HfCuGe in P63/mmc / AM05 / electronic DOS in a window of about ±0.2 eV centered on the Fermi energy 0.363 states/eV per atom
NbNiCuAl in P63mc, on the lattice of ZrNiCuAl / rVV10 / electronic DOS in a window of about ±0.2 eV centered on the Fermi energy 0.636 states/eV per atom